First-principles data

α-AlF₃ (112̄0) surface, reaction Al* + 3 F* + 2 pyridine(g) → Al vacancy + AlF3(py)2(g) (py = pyridine) at a top Al atom (originally bonded to 5 F), A = 1.39 nm² per surface cell by RPBE//r²SCAN+rVV10 (remark: not checked against measurements) => ΔE_overall per atom removed 0.30 eV
beta-ZrF₄ (1̄11), reaction Zr* + 4 F* + 3 SiH4(g) → Zr vacancy + ZrH3F(g) + 3 SiH3F(g) at a top Zr atom (originally bonded to 6 F), A = 1.80 nm² per surface cell by HSE06-D3(BJ)//r²SCAN+rVV10 (remark: r2SCAN+rVV10 missed its lab check on which materials etch) => ΔE_overall per atom removed 5.97 eV
surface-fluorinated bixbyite In₂O₃(111) (F coverage: 3.4 atoms/nm²), reaction In* + 3 F* + 2 CH3COOH(g) → In vacancy + InF(CH3COO)2(g) + 2 HF(g) at a top In atom (originally bonded to 3 O and 3 F), A = 1.78 nm² per surface cell by RPBE//r²SCAN+rVV10 (remark: r2SCAN+rVV10 missed its lab check on which materials etch) => ΔE_overall per atom removed 3.12 eV
periodic bulk crystal of LaCl₃ in P63/m, etch reaction LaCl3(s) + 2 CF3COOH(g) → LaCl(CF3COO)2(g) + 2 HCl(g) by rev-vdW-DF2//r²SCAN+rVV10 (remark: only r2SCAN+rVV10 has a lab check's verdict) => ΔE_overall per atom removed 2.74 eV
non-crystalline ZrF₄, reaction Zr* + 4 F* + 4 SiH4(g) → Zr vacancy + ZrH4(g) + 4 SiH3F(g) at a top Zr atom (originally bonded to 6 F), A = 1.39 nm² per surface cell by ωB97M-V//r²SCAN+rVV10 (remark: r2SCAN+rVV10 missed its lab check on which materials etch; one site of one small amorphous model) => ΔE_overall per atom removed 7.74 eV
periodic bulk crystal of CdF₂ in Fm-3m, etch reaction CdF2(s) + 2 pyridine(g) → CdF2(py)2(g) (py = pyridine) by ωB97M-V//r²SCAN+rVV10 (remark: only r2SCAN+rVV10 has a lab check's verdict) => ΔE_overall per atom removed 1.34 eV
α-PdCl2(110), reaction Pd* + 2 Cl* + 2 C2H6(g) → Pd vacancy + Pd(C2H5)2(g) + 2 HCl(g) at a top Pd atom (originally bonded to 4 Cl), 1.55 nm² cell by rev-vdW-DF2//r²SCAN+rVV10 (remark: r2SCAN+rVV10 missed its lab check on which materials etch) => ΔE_overall per atom removed 5.81 eV